DFT results

MgSe [R3m], +2% [1-100] uniaxial strain by PBEsol → static dielectric constant κ 7.4
Y3GaAlN5 [R3m] by PBEsol → minimum optical phonon frequency ω_min at the Γ point (imaginary modes negative) 22.13 cm-1